hexagonal ZrN in P6_3/mmc, hexagonal, -1% uniaxial strain along [1-100] by DFT-PBE (remark: doubtful) → ⟨vF⟩ 4.593 10⁵ m/s
tetragonal Au8O3S in P-42m, tetragonal by PBEsol0 → calculated E_gap 2.33 eV
hexagonal LuTe in P-6m2, hexagonal by r²SCAN+SOC → electronic density of states near the Fermi level (within about 0.2 eV) 0.955 states/eV per atom, ⟨vF⟩ 3.876 10⁵ m/s
ScAlN2 in P3m1 by DFT-PBEsol (remark: without LO-TO splitting) → maximum zone-center phonon frequency (no LO-TO splitting) 662 cm^-1